DFT results

r²SCAN+rVV10 predicts that the band of the bend of SiH bonded to three Si (2 modes per cell) at the reacting site after the step Si2H6(g) → Si2H5* + H* (at two bonded surface atoms (bare Si and bare Si)) on H/Si(110) (H-capped everywhere but the reacting site) (A$_{cell}$ = 1.3 nm²) (remark: the product may have lower forms) has a harmonic band position averaged over modes with intensities as weights of 633 cm^-1 and a harmonic wavenumber after deuteration (H → D) of 482 cm^-1.